- MgZnSi2N4 in P21, -4.5% uniaxial strain along [001]: PBE longest distance from Si to its first shell of neighbours 1.771 Å, mean transverse strain 1.232 %
- orthorhombic EuZnSiSe4 in Ama2, (010) biaxial strain, ε = -0.5%: LDA longest distance from Si to its first shell of neighbours 2.313 Å, strain normal to the (010) plane 0.281 %